(11-20)-oriented CdS2SeZn2 surface (P3m1), slab thickness = 3.9 Å / PBE+D3(BJ) / E_vac − E_CBM: 3.6 eV
rock-salt NaF (Fm-3m), (001) surface, 9.3 Å film / revPBE+D3(BJ) / E_vac − E_CBM: 1.0 eV
GeSe2Sn (Pmc2_1), two-dimensional crystal, layer count 1 / rev-vdW-DF2 (remark: doubtful) / E_vac − E_CBM: 3.9 eV
(110)-oriented cubic Li2S surface, slab thickness = 6.1 Å / PBEsol / E_vac − E_CBM: 2.2 eV
Ga3Ge4Te4Tl (Cm), two-dimensional crystal, layer count 2 / PBEsol+D3 (remark: doubtful) / E_vac − E_CBM: 4.3 eV
HfO2, (001) slab, approximately 8 Å thick / PBEsol / E_vac − E_CBM: 3.0 eV
MoS4W (Pmmn), two-dimensional crystal, layer count 2 / HSE06@PBE / E_vac − E_CBM: 3.7 eV
GaSb, (10-10) slab, thickness ~8 Å, P replacing the outermost Sb atoms / PBEsol / E_vac − E_CBM: 4.7 eV